First-principles data

We ran r²SCAN on BaSrY2S5 [P21/m] and found that its volume is 26.3 Å³ per atom. When InGaSnO5 [P2/m] is calculated with r²SCAN, the density is 6.20 g/cm³, the energy above competing phases is 15 meV/atom and the cohesive energy is 4.76 eV/atom. We ran r²SCAN+rVV10 on RbCdInBi2 [P21/m] and found that its volume is 36.0 Å³ per atom. We ran r²SCAN+rVV10 on Mo(NH3)F6 [Cm] and found that its bulk modulus is 18 GPa.